DFT results

r²SCAN predicts that MnCN2 [P63/mmc] has a shear modulus μ of 34 GPa and an elastic modulus (E) of 92 GPa.

r²SCAN predicts that GeSi2N4 [Fd-3m] has a theoretical VBM–CBM gap of 3.71 eV.

HSE06 predicts that HfZrTa2O9 [Pm] (temperature: 300) has a κL along the highest-κL direction (BTE, HSE06, 300 K) of 11.24 W/m-K, a directionally averaged lattice thermal conductivity κL of the isotopically pure crystal at room temperature from the HSE06 phonon BTE of 7.28 W/m-K, a four-phonon scattering rate normalized to the total rate for heat-carrying phonons at room temperature (BTE at the HSE06 level) of 10.1 %, a cutoff MFP giving half of the total lattice thermal conductivity at room temperature by the BTE with the HSE06 hybrid functional of 17.2 nm, an aa component of the lattice thermal conductivity tensor at room temperature (phonon Boltzmann equation, DFT-HSE06) of 2.37 W/m-K and a HSE06 phonon thermal conductivity in the b direction at room temperature from Boltzmann transport theory of 8.19 W/m-K.

AMSET without the carriers' screening of phonons (r²SCAN's bands fitted to HSE06's, with spin-orbit coupling) predicts that LaOS [Cmce] has a POP share of the total electron scattering rate at 900 K (pure crystal) of 89 %, a best-to-worst-axis S²σ ratio at 900 K from AMSET, at the electron concentration that maximizes the best-axis S²σ of 116.8, an AMSET power factor at 900 K and optimal electron doping along the most favourable axis of 25.4 μW/(cm K²), an electrical conductivity σ calculated with AMSET for 10¹⁹ cm⁻³ electron doping at 900 K of 5 S/cm and an electron drift mobility μ computed using AMSET at a carrier density of 10¹⁹ cm⁻³ and 900 K of 3 cm2/V·s.